When a Si vacancy near the interface of SiO2 on 4H-SiC(11-20) (6.8 Å into the 4H-SiC from interface 2, at a site bonded to 4 C) is calculated with DFT-HSE06 (remark: one site in one model), the net spin moment (charge state -1) is 3 μB, the shortest distance across the vacancy, C-C (charge state -1) is 3.32 Å and the largest Hirshfeld spin of one atom, on C (charge state -1) is 0.49 μB.